According to r²SCAN+rVV10, the reaction Si-CH3 + HF → Si-F + CH4 of one molecule with one Si-CH3 bond in Si27C18O45H54 model of organosilicate glass (SiCOH) with a methyl-to-silicon ratio of 2:3 (at one 1.84 Å bond picked for a low product, with the attacked Si bonded to 3 O and 1 C, and the leaving C to 3 H and 1 Si at angles of 107°, 112° and 113° to the bond, in the product) (remark: the glass is a bond-switching model) has a Si–F_mol distance at the attacked Si of 1.59 angstrom.
At the r²SCAN+rVV10 level, the reaction Si-H + HF → Si-F + H2 of one molecule with one Si-H bond in hydrogenated silicon-rich silicon nitride (SRN, a-SiN:H, H atomic fraction 13%) represented by Si52N56H16 (at one 1.48 Å bond picked as typical, with the attacked Si bonded to 1 H, 2 N and 1 Si, and the leaving H to 1 Si, in the product) (remark: the glass is a bond-switching model) shows a Si–F_mol distance at the attacked Si of 1.62 angstrom.